Simulation summary

PET-OMat-S (machine-learned potential) run on ordered Ta0.5Nb0.5Sn2 (I422) finished: cell volume per atom = 22.9 Å³ per atom
HISS+SOC run on BaLi2GeO4 (I-42m) finished: theoretical energy band gap = 6.55 eV
HSE06 run on Sr2AsCl(11-20) surface (R-3m), 6.7 Å film finished: IP = 3.60 eV
LDA run on Fe2Al3Si (Fd-3m), Ga substituting for Al, 1 in 12 finished: N(E) within ~0.4 eV of EF = 0.585 states/eV per atom
SevenNet-l3i5 (machine-learned potential) run on CaLa2SnO (calcium lanthanum tin oxide) (P4/mmm), neutral missing oxygen atom, 30-atom cell, from the pure elements finished: energy of formation = 5.88 eV
HSE06 run on In3Au (Fm-3m) finished: N(E) within ~0.4 eV of EF = 0.396 states/eV per atom
GGA-PBEsol run on avogadrite (KBF4), (001) facet, 10.5 Å film finished: CBM depth below vacuum = 1.18 eV
WC run on SrCo2Al9 (P6/mmm), Ni substituting for Co, 1 in 4 (remark: doubtful: it includes the strain energy of another functional's geometry) finished: substitution energy E_sub = 0.21 eV